Computed values

tetragonal Mn<sub>2</sub>HgBi<sub>2</sub> [I4/mmm, #139] by a learned potential, which relaxed it where DFT didn't -> volume, as a learned potential alone relaxes it 39.86 Å³ per atom, formation energy, as a learned potential alone relaxes it 0.350 eV per atom, energy above rivals, as a learned potential alone relaxes it 356 meV per atom
triclinic As<sub>5</sub>N<sub>2</sub>S<sub>8</sub>Br<sub>3</sub> [P1, #1] by the learned potential PET-MAD, at its own relaxed structure and not DFT's -> volume, as a learned potential alone relaxes it 30.30 Å³ per atom, formation energy, as a learned potential alone relaxes it 0.020 eV per atom, energy above rivals, as a learned potential alone relaxes it 223 meV per atom
NdRu2Al5 [Immm] by the learned potential PET-OMat, at its own relaxed structure and not DFT's -> volume, as a learned potential alone relaxes it 18.19 Å³ per atom, formation energy, as a learned potential alone relaxes it -0.497 eV per atom, energy above rivals, as a learned potential alone relaxes it 138 meV per atom
hexagonal W<sub>3</sub>Ni<sub>3</sub>B<sub>2</sub>P [P-62m, #189] by a learned potential, which relaxed it where DFT didn't -> volume, as a learned potential alone relaxes it 10.91 Å³ per atom, formation energy, as a learned potential alone relaxes it -0.301 eV per atom, energy above rivals, as a learned potential alone relaxes it 108 meV per atom
rhombohedral magnesium aluminum oxide [R3m, #160] by a learned potential, which relaxed it where DFT didn't -> volume, as a learned potential alone relaxes it 9.28 Å³ per atom, formation energy, as a learned potential alone relaxes it -3.379 eV per atom, energy above rivals, as a learned potential alone relaxes it 49 meV per atom
orthorhombic CrSbO<sub>3</sub> [Pnma, #62] by a learned potential, which relaxed it where DFT didn't -> volume, as a learned potential alone relaxes it 11.19 Å³ per atom, formation energy, as a learned potential alone relaxes it -1.736 eV per atom, energy above rivals, as a learned potential alone relaxes it 167 meV per atom
tetragonal Lu<sub>5</sub>Mg<sub>4</sub>Ir [P4/mcc, #124] by a learned potential, which relaxed it where DFT didn't -> volume, as a learned potential alone relaxes it 25.96 Å³ per atom, formation energy, as a learned potential alone relaxes it -0.153 eV per atom, energy above rivals, as a learned potential alone relaxes it 121 meV per atom
trigonal Li<sub>3</sub>NbP<sub>2</sub> [P-3m1, #164] by a learned potential, which relaxed it where DFT didn't -> volume, as a learned potential alone relaxes it 13.12 Å³ per atom, formation energy, as a learned potential alone relaxes it -0.664 eV per atom, energy above rivals, as a learned potential alone relaxes it 245 meV per atom